Calculated properties

We ran r2SCAN+rVV10 on the tetragonal cesium azide (101)/hexagonal zinc oxide (10-10) interface and found that its separation work is 0.73 J/m², its shortest interatomic distance across the interface is 2.13 Å and its interfacial dipole shift is -1.93 eV. When the Ga0.8Zn0.2O1.4/indium phosphide heterojunction is calculated with r2SCAN with hybrid band edges (remark: a learned potential made the glass; this method failed its lab check), the conduction band offset (CBO, Ga0.8Zn0.2O1.4 relative to InP) is 0.401 eV and the valence band offset (VBO, barrier for holes) is 2.91 eV. We ran r2SCAN+rVV10 on the cubic gallium arsenide (110)/orthorhombic ZrGeTe4(010) interface and found that its separation work is 0.35 J/m², its shortest interatomic distance across the interface is 2.98 Å and its interfacial dipole shift is 0.48 eV. When YPt3 on InAlP2(001) is calculated with r2SCAN with HSE06 band edges (remark: this method failed its lab check), the n-type SBH is 0.94 eV and the p-type SBH is 1.29 eV. When Fm-3m MgO(100) on F-43m ZnS(110) is calculated with r2SCAN+rVV10, the separation work is 0.34 J/m², the shortest interatomic distance across the interface is 2.79 Å and the interfacial dipole shift is -0.29 eV. When the interface between tantalum(110) and hafnium oxide (001) (baddeleyite type) is calculated with r2SCAN+rVV10, the separation between the metal and substrate slabs is 1.43 Å. When the interface between palladium(001) and gallium oxide (100) (β-gallia type) is calculated with r2SCAN+rVV10, the separation between the metal and substrate slabs is 2.26 Å. We ran r²SCAN on the Re3In/zirconia interface (remark: a learned potential made the glass; this method failed a lab check: effective work function on HfO₂) and found that its effective work function of the metal on the dielectric is 4.146 eV. When the TaPd3/gallium phosphide (110) metal-semiconductor junction is calculated with r²SCAN, the energy per unit interface area is 0.61 J/m². We ran r²SCAN on the Ta2AlC/cadmium telluride (110) metal-semiconductor junction and found that its energy per unit interface area is 0.73 J/m². When the Hf0.6Y0.4O1.8/gallium nitride heterojunction is calculated with r²SCAN (remark: a learned potential made the glass), the insulator density is 7.385 g cm⁻³ and the optical dielectric constant of the insulator is 3.933. We ran r2SCAN+rVV10 with HSE06 band edges on a hexagonal vanadium aluminum carbide (0001)/trigonal ThCu2P2(0001) stack (remark: this method failed a lab check: a barrier's change between two metals on one substrate) and found that its n-type SBH is 0.00 eV and its p-type SBH is 0.35 eV. We ran r2SCAN+rVV10 with HSE06 band edges on the rhombohedral Ba3W2O9(01-12)/orthorhombic dicalcium silicide (011) heterojunction and found that its VBO (Ba3W2O9 − Ca2Si) is -3.98 eV and its CBO (Ba3W2O9 − Ca2Si) is 0.26 eV. We ran r2SCAN+rVV10 on the MAX-phase Ti2AlN(0001)/rhombohedral calcium cyanamide (01-12) interface and found that its shortest interatomic distance across the interface is 2.10 Å and its interfacial dipole shift is 2.68 eV. When the orthorhombic germanium monosulfide (100)/monoclinic calcium titanium silicate (100) heterojunction is calculated with r2SCAN+rVV10 with HSE06 band edges, the VBO (GeS − CaTiSiO5) is 3.58 eV and the CBO (GeS − CaTiSiO5) is 0.53 eV. We ran HSE06 with r2SCAN's spin-orbit shift on MoS2 on HfSe2 and found that its computed band gap of HfSe2 is 1.132 eV and its computed band gap of MoS2 is 2.074 eV.